First-principles data

We ran DFT (r2SCAN) on YCoC (P4_2/mmc) (remark: not an altermagnet) and found that its degree of spin polarisation of a current flowing in the best direction is 0.00 %, its maximal altermagnetic spin-splitting energy is 0.00 eV and its mean altermagnetic spin-splitting energy ⟨ΔE⟩ is 0.000 eV. We ran r2SCAN+U on ferrous oxide (P4_2/mmc) and found that its degree of spin polarisation of a current flowing in the best direction is 0.00 %, its maximal altermagnetic spin-splitting energy is 0.00 eV, its mean altermagnetic spin-splitting energy ⟨ΔE⟩ is 0.000 eV and its E(lowest non-altermagnetic order) − E(lowest altermagnetic order) is -47.5 meV per magnetic atom. We ran r2SCAN+U on CaV5O7 (P2_1) (remark: not an altermagnet) and found that its degree of spin polarisation of a current flowing in the best direction is 0.00 %, its maximal altermagnetic spin-splitting energy is 0.00 eV and its mean altermagnetic spin-splitting energy ⟨ΔE⟩ is 0.000 eV. We ran DFT (r2SCAN) on TiReO4 (I4_1md) (remark: not an altermagnet) and found that its degree of spin polarisation of a current flowing in the best direction is 0.00 %, its maximal altermagnetic spin-splitting energy is 0.00 eV and its mean altermagnetic spin-splitting energy ⟨ΔE⟩ is 0.000 eV. We ran r2SCAN+U on VAsO4 (Pnma) and found that its degree of spin polarisation of a current flowing in the best direction is 0.00 %, its maximal altermagnetic spin-splitting energy is 0.00 eV, its mean altermagnetic spin-splitting energy ⟨ΔE⟩ is 0.000 eV and its E(lowest non-altermagnetic order) − E(lowest altermagnetic order) is -0.9 meV per magnetic atom. When CuO (I41/acd) is calculated with r2SCAN+U (remark: not an altermagnet), the degree of spin polarisation of a current flowing in the best direction is 0.00 %, the maximal altermagnetic spin-splitting energy is 0.00 eV and the mean altermagnetic spin-splitting energy ⟨ΔE⟩ is 0.000 eV. When Fe4Al9 (P4/mmm) is calculated with DFT (r2SCAN), the degree of spin polarisation of a current flowing in the best direction is 16 %, the maximal altermagnetic spin-splitting energy is 0.49 eV, the mean altermagnetic spin-splitting energy ⟨ΔE⟩ is 0.069 eV and the E(lowest non-altermagnetic order) − E(lowest altermagnetic order) is 60.8 meV per magnetic atom. When CuMoO4 (P21) is calculated with r2SCAN+U (remark: not an altermagnet), the degree of spin polarisation of a current flowing in the best direction is 0.00 %, the maximal altermagnetic spin-splitting energy is 0.00 eV and the mean altermagnetic spin-splitting energy ⟨ΔE⟩ is 0.000 eV. We ran r2SCAN+U on FeTiO3F (P2_1) (remark: not an altermagnet, but too close in energy to one to be ranked) and found that its degree of spin polarisation of a current flowing in the best direction is 0.00 %, its maximal altermagnetic spin-splitting energy is 0.00 eV and its mean altermagnetic spin-splitting energy ⟨ΔE⟩ is 0.000 eV. We ran r2SCAN+U on MnO (P42/mnm) (remark: not an altermagnet) and found that its degree of spin polarisation of a current flowing in the best direction is 0.00 %, its maximal altermagnetic spin-splitting energy is 0.00 eV and its mean altermagnetic spin-splitting energy ⟨ΔE⟩ is 0.000 eV.